GeAsSe (Pnna), +4.5% [100] uniaxial strain; PET-MAD-S 1.6+D3(BJ) (machine-learned potential); energy relative to the unstrained cell: 8.091 meV/atom; uniaxial stress, positive in tension: 2.330 GPa